{"formula": "polar orthorhombic (Pca21) HfO2", "case": "(001) film at 0% biaxial strain, uniform polarization reversal with the polar and spacer layers swapping roles", "xc": "r2SCAN", "remark": "the same calculation in r2SCAN+rVV10 missed its lab check; real films switch at far lower fields", "theoretical intrinsic coercivity from the steepest slope of the polarization-reversal path, forward [MV/cm]": 19.4, "intrinsic coercive field for backward switching, from the steepest slope of the energy path [MV/cm]": 19.4}
{"formula": "wurtzite AlN containing 16.7 at.% erbium relative to total cations", "case": "zero pressure, single Al₄₀Er₈N₄₈ SQS realization, uniform (no nucleation or domain walls) switching through the layered hexagonal structure", "xc": "LDA", "remark": "the same calculation in r2SCAN+rVV10 missed its lab check; real films switch at far lower fields", "theoretical intrinsic coercivity from the steepest slope of the polarization-reversal path, forward [MV/cm]": 23.0, "intrinsic coercive field for backward switching, from the steepest slope of the energy path [MV/cm]": 22.8}
{"formula": "Mg-doped polar orthorhombic HfO₂ (Pca2₁) with Mg on 6.25% of cation sites and charge-compensating vacancies on 3.12% of O sites", "case": "σ = 0, Hf₃₀Mg₂O₆₂ SQS (one configuration), homogeneous P reversal through P4_2/nmc", "xc": "r2SCAN+rVV10", "remark": "this method missed its lab check; the tetragonal structure is distorted; real films switch at far lower fields", "theoretical intrinsic coercivity from the steepest slope of the polarization-reversal path, forward [MV/cm]": 14.7, "intrinsic coercive field for backward switching, from the steepest slope of the energy path [MV/cm]": 12.9}
{"formula": "polar Pca2₁ phase of Hf₀.₅Zr₀.₅O₂ with 6.25 cat.% Ti", "case": "(001) epitaxial film, biaxial strain of -1%, alloy modelled by one Hf₁₅Zr₁₅Ti₂O₆₄ SQS, spatially uniform switching by oxygen transit through the metal planes, via Pbcm", "xc": "r2SCAN", "remark": "the same calculation in r2SCAN+rVV10 missed its lab check; real films switch at far lower fields", "theoretical intrinsic coercivity from the steepest slope of the polarization-reversal path, forward [MV/cm]": 15.7, "intrinsic coercive field for backward switching, from the steepest slope of the energy path [MV/cm]": 15.8}
{"formula": "polar orthorhombic (Pca21) HfO₂ with Gd on 3.12% of the cation sites and Ta on 3.12% of the cation sites", "case": "no applied stress, one quasirandom Hf₃₀GdTaO₆₄ supercell, single-domain homogeneous reversal, Pbcm-mediated, O crossing from one side of the cation planes to the other", "xc": "r2SCAN+rVV10", "remark": "this method missed its lab check; real films switch at far lower fields", "theoretical intrinsic coercivity from the steepest slope of the polarization-reversal path, forward [MV/cm]": 18.0, "intrinsic coercive field for backward switching, from the steepest slope of the energy path [MV/cm]": 18.7}
{"formula": "polar orthorhombic (Pca21) ZrO₂ with Y on 6.25% of the cation sites and Nb on 6.25% of the cation sites", "case": "σ = 0, Zr₂₈Y₂Nb₂O₆₄ SQS (one configuration), homogeneous P reversal through P4_2/nmc", "xc": "PBEsol", "remark": "the same calculation in r2SCAN+rVV10 missed its lab check; probably an upper bound; real films switch at far lower fields", "theoretical intrinsic coercivity from the steepest slope of the polarization-reversal path, forward [MV/cm]": 8.9, "intrinsic coercive field for backward switching, from the steepest slope of the energy path [MV/cm]": 9.0}
{"formula": "layer-doped Pca21 ZrO₂ (Sr cation fraction 6.25%, adjacent cation planes parallel to the ab plane filled in succession, charge compensated by vacancies on 3.12% of the O sublattice)", "case": "uniform P → −P switching, O through the cation planes via Pbcm, unstressed Zr₃₀Sr₂O₆₂ cell", "xc": "r2SCAN+rVV10", "remark": "this method missed its lab check; real films switch at far lower fields", "theoretical intrinsic coercivity from the steepest slope of the polarization-reversal path, forward [MV/cm]": 15.4, "intrinsic coercive field for backward switching, from the steepest slope of the energy path [MV/cm]": 15.5}
{"formula": "polar orthorhombic (Pca21) ZrO2 with Ca on 3.12% of the cation sites and Mo on 3.12% of the cation sites", "case": "stress-free, one quasi-random Zr30CaMoO64 cell, uniform polarization reversal through the tetragonal structure", "xc": "PBEsol", "remark": "the same calculation in r2SCAN+rVV10 missed its lab check; real films switch at far lower fields", "theoretical intrinsic coercivity from the steepest slope of the polarization-reversal path, forward [MV/cm]": 8.2, "intrinsic coercive field for backward switching, from the steepest slope of the energy path [MV/cm]": 7.9}
{"formula": "polar orthorhombic (Pca21) ZrO2 with Gd on 6.25% of the cation sites, Ce on 3.12% of the cation sites and compensating vacancies on 1.56% of the O sites", "case": "stress-free, one quasi-random Zr29Gd2CeO63 cell, uniform polarization reversal with the polar and spacer layers swapping roles", "xc": "LDA", "remark": "the same calculation in r2SCAN+rVV10 missed its lab check; real films switch at far lower fields", "theoretical intrinsic coercivity from the steepest slope of the polarization-reversal path, forward [MV/cm]": 7.8, "intrinsic coercive field for backward switching, from the steepest slope of the energy path [MV/cm]": 5.9}
{"formula": "wurtzite GaN containing 41.7 at.% gadolinium relative to total cations", "case": "zero pressure, single Ga₂₈Gd₂₀N₄₈ SQS realization, uniform (no nucleation or domain walls) switching through the layered hexagonal structure", "xc": "r2SCAN+rVV10", "remark": "this method missed its lab check; real films switch at far lower fields", "theoretical intrinsic coercivity from the steepest slope of the polarization-reversal path, forward [MV/cm]": 28.5, "intrinsic coercive field for backward switching, from the steepest slope of the energy path [MV/cm]": 27.5}
{"formula": "Y-doped polar orthorhombic Hf₀.₅Zr₀.₅O₂ (Pca2₁) with Y on 6.25% of cation sites and charge-compensating vacancies on 1.56% of O sites", "case": "(001) epitaxial film, biaxial strain of -2%, alloy modelled by one Hf₁₅Zr₁₅Y₂O₆₃ SQS, spatially uniform switching by oxygen transit through the metal planes, via Pbcm", "xc": "r2SCAN", "remark": "the same calculation in r2SCAN+rVV10 missed its lab check; real films switch at far lower fields", "theoretical intrinsic coercivity from the steepest slope of the polarization-reversal path, forward [MV/cm]": 18.3, "intrinsic coercive field for backward switching, from the steepest slope of the energy path [MV/cm]": 17.7}
{"formula": "polar orthorhombic (Pca21) ZrO2 with In on 6.25% of the cation sites and compensating vacancies on 1.56% of the O sites", "case": "stress-free, one quasi-random Zr30In2O63 cell, uniform polarization reversal with the polar and spacer layers swapping roles", "xc": "LDA", "remark": "the same calculation in r2SCAN+rVV10 missed its lab check; real films switch at far lower fields", "theoretical intrinsic coercivity from the steepest slope of the polarization-reversal path, forward [MV/cm]": 8.7, "intrinsic coercive field for backward switching, from the steepest slope of the energy path [MV/cm]": 7.4}
{"formula": "polar orthorhombic (Pca21) ZrO₂ with Gd on 6.25% of the cation sites and Nb on 6.25% of the cation sites", "case": "no applied stress, Zr₂₈Gd₂Nb₂O₆₄ quasirandom supercell (one configuration), homogeneous reversal via polar-spacer layer interchange", "xc": "LDA", "remark": "the same calculation in r2SCAN+rVV10 missed its lab check; real films switch at far lower fields", "theoretical intrinsic coercivity from the steepest slope of the polarization-reversal path, forward [MV/cm]": 8.4, "intrinsic coercive field for backward switching, from the steepest slope of the energy path [MV/cm]": 9.6}
{"formula": "Ca-doped polar orthorhombic HfO₂ (Pca2₁) with Ca on 3.12% of cation sites and charge-compensating vacancies on 1.56% of O sites", "case": "(001)-oriented film at -3% epitaxial strain, biaxial, one Hf₃₁CaO₆₃ special quasirandom structure, uniform switching in which polar layers become spacers and vice versa", "xc": "LDA", "remark": "the same calculation in r2SCAN+rVV10 missed its lab check; real films switch at far lower fields", "theoretical intrinsic coercivity from the steepest slope of the polarization-reversal path, forward [MV/cm]": 14.1, "intrinsic coercive field for backward switching, from the steepest slope of the energy path [MV/cm]": 14.1}
{"formula": "polar o-phase HfO₂ with Zr replacing 75% of the cations plane by plane, in adjacent cation planes normal to its b axis", "case": "stress-free conditions, Zr₂₄Hf₈O₆₄ computational cell, concerted polarization reversal of the whole cell via the tetragonal state", "xc": "PBEsol", "remark": "the same calculation in r2SCAN+rVV10 missed its lab check; real films switch at far lower fields", "theoretical intrinsic coercivity from the steepest slope of the polarization-reversal path, forward [MV/cm]": 12.5, "intrinsic coercive field for backward switching, from the steepest slope of the energy path [MV/cm]": 12.5}
{"formula": "polar orthorhombic (Pca21) HfO2 with Sc on 6.25% of the cation sites and compensating vacancies on 1.56% of the O sites", "case": "stress-free, one quasi-random Hf30Sc2O63 cell, uniform polarization reversal with the polar and spacer layers swapping roles", "xc": "PBEsol", "remark": "the same calculation in r2SCAN+rVV10 missed its lab check; another path to the same state is lower; real films switch at far lower fields", "theoretical intrinsic coercivity from the steepest slope of the polarization-reversal path, forward [MV/cm]": 17.0, "intrinsic coercive field for backward switching, from the steepest slope of the energy path [MV/cm]": 15.5}
{"formula": "wurtzite Ga0.75Sc0.25N with In on 4.17% of the cation sites", "case": "stress-free, one quasi-random Ga34Sc12In2N48 cell, uniform polarization reversal through the layered hexagonal structure", "xc": "LDA", "remark": "the same calculation in r2SCAN+rVV10 missed its lab check; real films switch at far lower fields", "theoretical intrinsic coercivity from the steepest slope of the polarization-reversal path, forward [MV/cm]": 23.9, "intrinsic coercive field for backward switching, from the steepest slope of the energy path [MV/cm]": 23.8}
{"formula": "wurtzite AlN with Mg on 4.17% of the cation sites and V on 2.08% of the cation sites", "case": "stress-free, one quasi-random Al45Mg2VN48 cell, uniform polarization reversal through the layered hexagonal structure", "xc": "r2SCAN+rVV10", "remark": "this method missed its lab check; real films switch at far lower fields", "theoretical intrinsic coercivity from the steepest slope of the polarization-reversal path, forward [MV/cm]": 28.2, "intrinsic coercive field for backward switching, from the steepest slope of the energy path [MV/cm]": 28.1}
{"formula": "Si-doped, O-deficient polar orthorhombic Pca2_1 ZrO₂ with Si on 3.12% of cation sites and uncompensated vacancies on 3.12% of O sites", "case": "no applied stress, one quasirandom Zr₃₁SiO₆₂ supercell, single-domain homogeneous reversal, Pbcm-mediated, O crossing from one side of the cation planes to the other", "xc": "LDA", "remark": "the same calculation in r2SCAN+rVV10 missed its lab check; real films switch at far lower fields", "theoretical intrinsic coercivity from the steepest slope of the polarization-reversal path, forward [MV/cm]": 14.0, "intrinsic coercive field for backward switching, from the steepest slope of the energy path [MV/cm]": 14.7}
{"formula": "In-doped polar orthorhombic ZrO₂ (Pca2₁) with In on 12.5% of cation sites and charge-compensating vacancies on 3.12% of O sites", "case": "no applied stress, Zr₂₈In₄O₆₂ quasirandom supercell (one configuration), homogeneous reversal via polar-spacer layer interchange", "xc": "r2SCAN+rVV10", "remark": "this method missed its lab check; real films switch at far lower fields", "theoretical intrinsic coercivity from the steepest slope of the polarization-reversal path, forward [MV/cm]": 6.6, "intrinsic coercive field for backward switching, from the steepest slope of the energy path [MV/cm]": 6.8}
{"formula": "polar orthorhombic (Pca21) ZrO₂ with In on 6.25% of the cation sites and Nb on 6.25% of the cation sites", "case": "σ = 0, Zr₂₈In₂Nb₂O₆₄ SQS (one configuration), homogeneous P reversal through P4_2/nmc", "xc": "PBEsol", "remark": "the same calculation in r2SCAN+rVV10 missed its lab check; real films switch at far lower fields", "theoretical intrinsic coercivity from the steepest slope of the polarization-reversal path, forward [MV/cm]": 9.6, "intrinsic coercive field for backward switching, from the steepest slope of the energy path [MV/cm]": 10.2}
{"formula": "wurtzite AlN with Sc on 27.1% of the cation sites", "case": "(0001) film at -1% biaxial strain, one quasi-random Al35Sc13N48 cell, uniform polarization reversal through the layered hexagonal structure", "xc": "r2SCAN", "remark": "the same calculation in r2SCAN+rVV10 missed its lab check; real films switch at far lower fields", "theoretical intrinsic coercivity from the steepest slope of the polarization-reversal path, forward [MV/cm]": 31.0, "intrinsic coercive field for backward switching, from the steepest slope of the energy path [MV/cm]": 30.6}
{"formula": "wz-ZnO:Li,In with 4.17% Li and 4.17% In as percentages of all cation sites", "case": "zero pressure, single Zn₄₄Li₂In₂O₄₈ SQS realization, uniform (no nucleation or domain walls) switching through the layered hexagonal structure", "xc": "LDA", "remark": "the same calculation in r2SCAN+rVV10 missed its lab check; real films switch at far lower fields", "theoretical intrinsic coercivity from the steepest slope of the polarization-reversal path, forward [MV/cm]": 16.6, "intrinsic coercive field for backward switching, from the steepest slope of the energy path [MV/cm]": 16.4}
{"formula": "polar orthorhombic (Pca21) Hf0.5Zr0.5O2 with Ce on 6.25% of the cation sites", "case": "(111) film at +3% biaxial strain, one quasi-random Hf15Zr15Ce2O64 cell, uniform polarization reversal through the tetragonal structure", "xc": "r2SCAN+rVV10", "remark": "this method missed its lab check; the tetragonal structure is no minimum here, so the path may pass by others; real films switch at far lower fields", "theoretical intrinsic coercivity from the steepest slope of the polarization-reversal path, forward [MV/cm]": 5.6, "intrinsic coercive field for backward switching, from the steepest slope of the energy path [MV/cm]": 5.3}
{"formula": "polar orthorhombic (Pca21) ZrO2 with Gd on 6.25% of the cation sites and compensating vacancies on 1.56% of the O sites", "case": "(001) film at 0% biaxial strain, one quasi-random Zr30Gd2O63 cell, uniform polarization reversal through the tetragonal structure", "xc": "LDA", "remark": "the same calculation in r2SCAN+rVV10 missed its lab check; real films switch at far lower fields", "theoretical intrinsic coercivity from the steepest slope of the polarization-reversal path, forward [MV/cm]": 7.0, "intrinsic coercive field for backward switching, from the steepest slope of the energy path [MV/cm]": 5.3}
{"formula": "wurtzite ZnO containing 50 at.% beryllium relative to total cations", "case": "zero pressure, single Zn₂₄Be₂₄O₄₈ SQS realization, uniform (no nucleation or domain walls) switching through the layered hexagonal structure", "xc": "r2SCAN+rVV10", "remark": "this method missed its lab check; real films switch at far lower fields", "theoretical intrinsic coercivity from the steepest slope of the polarization-reversal path, forward [MV/cm]": 32.3, "intrinsic coercive field for backward switching, from the steepest slope of the energy path [MV/cm]": 32.2}
{"formula": "polar orthorhombic (Pca21) ZrO2 with Fe on 12.5% of the cation sites and compensating vacancies on 3.12% of the O sites", "case": "stress-free, one quasi-random Zr28Fe4O62 cell, uniform polarization reversal with the polar and spacer layers swapping roles", "xc": "r2SCAN", "remark": "the same calculation in r2SCAN+rVV10 missed its lab check; real films switch at far lower fields", "theoretical intrinsic coercivity from the steepest slope of the polarization-reversal path, forward [MV/cm]": 11.0, "intrinsic coercive field for backward switching, from the steepest slope of the energy path [MV/cm]": 4.7}
{"formula": "polar orthorhombic (Pca21) HfO2 with Sn on 6.25% of the cation sites", "case": "stress-free, one quasi-random Hf30Sn2O64 cell, uniform polarization reversal through the tetragonal structure", "xc": "r2SCAN+rVV10", "remark": "this method missed its lab check; real films switch at far lower fields", "theoretical intrinsic coercivity from the steepest slope of the polarization-reversal path, forward [MV/cm]": 16.3, "intrinsic coercive field for backward switching, from the steepest slope of the energy path [MV/cm]": 22.6}
{"formula": "Ga-doped polar orthorhombic Hf₀.₅Zr₀.₅O₂ (Pca2₁) with Ga on 6.25% of cation sites and charge-compensating vacancies on 1.56% of O sites", "case": "(001)-oriented film at -2% epitaxial strain, biaxial, one Hf₁₅Zr₁₅Ga₂O₆₃ special quasirandom structure, uniform switching in which polar layers become spacers and vice versa", "xc": "PBEsol", "remark": "the same calculation in r2SCAN+rVV10 missed its lab check; real films switch at far lower fields", "theoretical intrinsic coercivity from the steepest slope of the polarization-reversal path, forward [MV/cm]": 8.7, "intrinsic coercive field for backward switching, from the steepest slope of the energy path [MV/cm]": 6.6}
{"formula": "polar Pca2₁ phase of HfO₂ with 6.25 cat.% Ce", "case": "(111) epitaxial film, biaxial strain of +3%, alloy modelled by one Hf₃₀Ce₂O₆₄ SQS, spatially uniform switching by oxygen transit through the metal planes, via Pbcm", "xc": "r2SCAN", "remark": "the same calculation in r2SCAN+rVV10 missed its lab check; real films switch at far lower fields", "theoretical intrinsic coercivity from the steepest slope of the polarization-reversal path, forward [MV/cm]": 18.4, "intrinsic coercive field for backward switching, from the steepest slope of the energy path [MV/cm]": 18.4}
{"formula": "wurtzite AlN with Mg on 12.5% of the cation sites and Sn on 12.5% of the cation sites", "case": "stress-free, one quasi-random Al36Mg6Sn6N48 cell, uniform polarization reversal through the layered hexagonal structure", "xc": "r2SCAN+rVV10", "remark": "this method missed its lab check; real films switch at far lower fields", "theoretical intrinsic coercivity from the steepest slope of the polarization-reversal path, forward [MV/cm]": 26.3, "intrinsic coercive field for backward switching, from the steepest slope of the energy path [MV/cm]": 25.6}
{"formula": "polar orthorhombic (Pca21) ZrO2 with Ce on 6.25% of the cation sites", "case": "(001) film at -3% biaxial strain, one quasi-random Zr30Ce2O64 cell, uniform polarization reversal with oxygen crossing the cation planes, through Pbcm", "xc": "LDA", "remark": "the same calculation in r2SCAN+rVV10 missed its lab check; real films switch at far lower fields", "theoretical intrinsic coercivity from the steepest slope of the polarization-reversal path, forward [MV/cm]": 16.9, "intrinsic coercive field for backward switching, from the steepest slope of the energy path [MV/cm]": 16.9}